DFT results

compound, symmetry, functional, remark, magnetic moment [Bohr magnetons per atom]
orthorhombic Tm2TeS2, #71, PBEsol, 4f moments left out, 0.00
HgMnF6, R-3, r2SCAN+rVV10, -, 0.38
tetragonal MnFeTe2, #115, r2SCAN, -, 0.00
orthorhombic CaYCo2O6, #38, r2SCAN, the magnetic order is undecided, 0.10
hexagonal Zr5CdPb3, #193, r2SCAN, -, 0.00
rhombohedral TlAg3O3, #160, r2SCAN, -, 0.00
KNa4BaSb3, P4/mmm, r2SCAN+rVV10, -, 0.00
cubic Cs2PbCdF6, #225, PBE0, -, 0.00
rhombohedral YB2C, #166, r2SCAN, -, 0.00
Ta2MnCo4Ir, P4/mmm, PBE, -, 0.00
cubic SmMgZn2, #225, r2SCAN, 4f moments left out, 0.00
cubic K2Sn2O3, #199, PBE, -, 0.00